nickel trialuminide (Pmmm, #47) by optB88-vdW => mean density of states in a window of roughly ±0.2 eV centred on EF 0.417 states/eV per atom
Li3YP2 (P-3m1) by PBEsol => ΔEf -1.05 eV per atom
Sn2PtS6 (C2/m) by OFR2 => theoretical E_gap 0.97 eV
ordered CaS₀.₇₅Se₀.₂₅ (P4/mmm, #123), P = 0.5 GPa by PBEsol (remark: without LO-TO splitting) => top zone-centre optical mode 281 cm^-1
Hf3Co3Ni3In2Ga (Imm2) by HSE06 (remark: doubtful: it includes the strain energy of another functional's geometry) => HfCoNiIn–HfCoNiGa mixing energy (F4̄3m endmembers as reference) -93.72 meV/atom
L12 MnNi3 (Pm-3m) by rVV10+SOC => net spin moment 1.18 μB/atom; vs observed: saturation moment per atom = 1.1 μB (Cu3Au(L1_2) type, ordered, extrapolated to 0 K, highest reported value)
platinum monogermanide (C2/m, #12), P = 2 GPa by PBEsol (remark: without LO-TO splitting) => top zone-centre optical mode 263 cm^-1
Mg₂OS (Pmmn, #59) by RPA@r²SCAN => ΔEf -2.38 eV per atom
Ti₂NbAlC₂ (P6₃mc, #186) by PBEsol => intrinsic resistivity at 300 K 34.6 μΩ cm
CdBiSbF₈ (Cm, #8) by LAK => theoretical direct gap Eg,dir 4.941 eV
RbBrF₂ (R3̄m, #166), -2.25% (0001) biaxial strain by PBEsol+D3(BJ) => wavenumber of the lowest-lying optical phonon at the Brillouin zone centre (negative if imaginary) 80.36 cm^-1, average high-frequency dielectric constant 2.251, mean long-wavelength refractive index 1.500, ne − no 0.208
Rb₂LiInBr₂Cl₄ (P1̄, #2) by r2SCAN => static dielectric constant 8.3
Mg₄Cu₄Sn₃Sb (P4̄3m, #215) by PBEsol => aggregate shear-wave velocity VS 2.575 km/s, Debye temperature ΘD from the average sound velocity 317.7 K
ordered Sn₀.₁₂₅Si₀.₈₇₅ (Amm2, #38), in the GeSi₇ lattice by r2SCAN => mean nearest-neighbour (NN) spacing 2.333 Å, mean distance d_avg of the 4 nearest atoms from the Sn site 2.473 Å
WTe3Se8 (R-3m), at 3 GPa by SCAN+rVV10 => mean density of states in a window of roughly ±0.4 eV centred on EF 0.366 states/eV per atom
Nb2Cu (P4/nmm) by r2SCAN => mean density of states in a window of roughly ±0.4 eV centred on EF 0.722 states/eV per atom